First-principles data

## TiSiO4 (F-43m, No. 216), input structure in space group I-4
rigid-ion Morse (force field) results
energy relative to the F-43m structure: 0.00 meV/atom

## AlMo4Se8 (R3m, No. 160)
DFT-PBEsol results
remark: doubtful: it includes the strain energy of another functional's geometry
energy relative to the F-43m structure: -2.95 meV/atom